First-principles data

formula  system  method  remark  result
pristine (-111) facet of m-ZrO2  S atom (in F3S; bonded to 3 F, and to O of the surface) of reacted SF4 (split into F3S (on O and Zr) and F (on Zr)), surface coverage 0.75 nm⁻²  r²SCAN ΔSCF on r²SCAN+rVV10 geometries  not checked against measurements; other products may be lower; less sure, as electrons probably drifted into a level that the hole pulls down  S 2p3/2 XPS peak shift in binding energy, referenced to S with 4 bonded F neighbours in SF4 vapour -2.95 eV; screening contribution to the S 2p3/2 binding energy shift with respect to S bound to 4 F atoms in gaseous SF4 -2.23 eV
monoclinic HfO2(-111) hydroxylated to 2.3 bridged and 2.3 terminal OH groups/nm²  S atom (in F3S; bonded to 3 F, and to O of the surface) of reacted SF4 (split into F3S (on O) and F (on Hf)), surface coverage 0.76 nm⁻²  PBEsol ΔSCF on r²SCAN+rVV10 geometries  not checked against measurements; other products may be lower; less sure, as electrons probably drifted into a level that the hole pulls down  S 2p3/2 XPS peak shift in binding energy, referenced to S with 4 bonded F neighbours in SF4 vapour -3.14 eV